DFT results

We ran DFT (LDA) on polar orthorhombic HfO<sub>2</sub> (space group Pca2_1) with 6.25% of the cations replaced by In and 6.25% by Ta (σ = 0, Hf<sub>28</sub>In<sub>2</sub>Ta<sub>2</sub>O<sub>64</sub> SQS (one configuration), homogeneous P reversal through P4_2/nmc) (remark: not checked against measurements) and found that its polarization switching barrier is 75.8 meV per formula unit, its reaction energy of polarization switching, E<sub>final</sub> − E<sub>initial</sub>, without dopant rearrangement is -1.6 meV per formula unit and its half the switched polarization along c is 56.6 μC/cm².

We ran RPBE on the fcc Ir(111) / MnP-type PtSi(010) junction (listed from the bottom up, matched at 15:3 surface cells, strained by up to 2.9%, each crystal's close-packed rows turned from the last one's by 4°) (remark: the same calculation in r2SCAN missed its lab check; an idealized interface) and found that its W<sub>adh</sub>, PtSi on Ir is 2.91 J/m2.

We ran DFT-r2SCAN on Ni-doped antipolar orthorhombic Pbca ZrO<sub>2</sub> with 9.38% Ni on the cation sites and 4.69% charge-compensating O vacancies on the O sites (stress-free, Zr<sub>29</sub>Ni<sub>3</sub>O<sub>61</sub> SQS supercell, one configuration) (remark: not checked against measurements) and found that its E − E_Pca2_1 is -11.3 meV per formula unit.

We ran transition-state theory on r2SCAN+rVV10 on C6H6 adsorbed on amorphous Al2O3 with 7.2 OH per nm² (1.11 nm² cell) (remark: not checked against measurements; includes a surface proton's move; one patch of a glass that a learned potential made; the slab has a lower form) and found that its Arrhenius desorption activation energy of the intact molecule at 250 °C is 0.56 eV, its log10 of the prefactor of molecular desorption in s⁻¹ at 250 °C is 15.2, its lg(k<sub>des</sub>/s⁻¹), molecular desorption, T = 150 °C is 8.5, its lg(k<sub>des</sub>/s⁻¹), molecular desorption, T = 250 °C is 9.8, its lg(k<sub>des</sub>/s⁻¹), molecular desorption, T = 350 °C is 10.6 and its lg(k<sub>des</sub>/s⁻¹), molecular desorption, T = 450 °C is 11.2.

We ran HSE06+rVV10 on r2SCAN+rVV10 geometries on one Ni atom on free-standing monolayer GaSe with one Se vacancy in the upper face (remark: not checked against measurements) and found that its penetration barrier through the sheet from the most stable site is 2.47 eV.

When perovskite SrTiO<sub>3</sub> with 4 Sr replaced by Ca in a supercell of 8 formula units ((001)-oriented film, 0% biaxial epitaxial strain, one SQS supercell, Pm symmetry, a<sub>pc</sub> ≤ b<sub>pc</sub>) is calculated with DFT-PBEsol (remark: not checked against measurements; the perovskite cell's tilts and polarity may come from its cation order; for one orientation of the dopants), the average M–X–M angle between connected octahedra is 160.4 degrees.

We ran rev-vdW-DF2 on r2SCAN+rVV10 geometries on Rh adatom on a free-standing 1T-TiS<sub>2</sub> monolayer with a nearest-neighbour S divacancy across the layer, one vacancy in the top and one in the bottom face (remark: not checked against measurements; the empty opening is metastable; assumes that the spin changes freely) and found that its penetration barrier through the sheet from the most stable site is 0.70 eV.

We ran optB88-vdW//rev-vdW-DF2 on CH3CH2CHC adsorbed on Mo(110) (remark: the same calculation in rev-vdW-DF2 missed its lab check; some starts fell apart, so it may be short-lived) and found that its ΔE<sub>form</sub> (ref. CH<sub>4</sub>(g) and H<sub>2</sub>(g)) is 2.29 eV.

We ran r2SCAN+rVV10//rev-vdW-DF2 on MeCp-precovered Ir(111) (1.2 ligands/nm²) with adsorbed O<sub>2</sub> (simulation cell of 1.61 nm² in the surface plane) (remark: the same calculation in rev-vdW-DF2 missed its lab check on clean surfaces) and found that its adsorption energy ΔE<sub>ads</sub> (exothermic negative) is -1.69 eV.

When Na hopping between interstitial positions in WC (P-6m2) is calculated with optB86b-vdW on r2SCAN geometries (remark: not checked against measurements), the migration energy along [001] is 1.92 eV, the activation energy for migration in three dimensions is 1.92 eV and the solution energy at the highest saddle point, relative to bulk Na is 13.28 eV.

When an O atom (bonded to 2 In and 1 Zn; 2.55 Å from the defect) at an O vacancy holding one H (charge -1; as H on metal; the missing O was bonded to 2 In, 1 Ga and 1 Zn; nearest metals Zn at 1.7 Å, Ga at 1.7 Å, In at 2.0 Å, In at 2.3 Å and Zn at 3.2 Å) in amorphous InGaZnO<sub>4</sub> generated with a cooling rate of 3 K/ps is calculated with DFT-r2SCAN (remark: such values missed their lab check; a learned potential made the glass; it may ionize in a larger cell; metals trap two of the electrons, and in HSE06 such forms are almost never as stable as charge +1), the electric quadrupole coupling constant C_Q of the O-17 nucleus is 5.07 MHz and the η<sub>Q</sub> is 0.23.

We ran rev-vdW-DF2//r2SCAN+rVV10 on MoO2Cl2 adsorbed on a full inhibitor layer of aniline (bound by aniline → C6H6N* + ½ H2; 2.0 per nm²) on clean (0001) facet of Co (lateral cell area: 1.47 nm²) (remark: not checked against measurements; the inhibitors move aside, over an unknown barrier) and found that its non-dissociative adsorption energy (negative if bound) is -1.35 eV.

We ran r2SCAN+rVV10 on the reaction Ru(EtCp)2 → C14H17Ru* + H* (by C-H scission; Ru(EtCp)2 = bis(ethylcyclopentadienyl)ruthenium) on clean (0001) facet of Ru (lateral cell area: 1.01 nm²) (remark: crowded by its periodic images) and found that its C–H separation at the saddle point for the bond that breaks is 1.51 angstrom, its lower bound on the imaginary frequency along the reaction coordinate at the transition state is 857 cm-1 and its ZPE contribution to the energy of the transition state measured from the separated reactants is -0.41 eV.

We ran r2SCAN-D4//ωB97X-D3(BJ) on gaseous GeH3(vinyl) (name: vinylgermane) (remark: not checked against measurements) and found that its vertical ionization energy is 9.93 eV and its adiabatic ionization energy is 9.38 eV.

We ran DFT-HSE06 on interstitial Zr in diamond cubic Si (Fd-3m) (charge 0, spin 1, about C3v symmetry, nucleus: Zr with 10 Si at 2.48 to 2.83 Å, part of the defect and with the most spin) (remark: hardly checked against measurements for such a metal; the ground state is unsure; not fully relaxed; the orbital term is left out, and may be large; the isotropic part lacks core polarization) and found that its axial hyperfine parameter b of ⁹¹Zr (defined by A∥ = a + 2b) is 2.95 MHz.

When one nickel atom incorporated on the iridium sublattice of IrAl at 0.3 Å below the Al/Ir-terminated (110) face is calculated with RPBE on rescaled rev-vdW-DF2 geometries (remark: the same calculation in rev-vdW-DF2 missed its lab check on pure metals), the formation energy of substitutional Ni with respect to elemental solid Ir and ferromagnetic bulk Ni is 0.47 eV and the segregation energy E<sub>seg</sub> with respect to the same type of site at a depth of 4.4 Å (negative if this site is favoured) is -0.26 eV.